formula	system	functional	remark	harmonic frequency [1/cm]
adsorbate-free Ru(0001)	band of the rock of CH3 bonded to N (the 2nd highest in wavenumber of 3 such; one mode per cell) at the reacting site before the step SiMe3* → SiMe2* + Me* (earlier: SiMe3(NMe2) dissociates at its bond to NMe2), 1.0 nm² supercell	PBEsol	such values missed their lab check in r2SCAN+rVV10	1062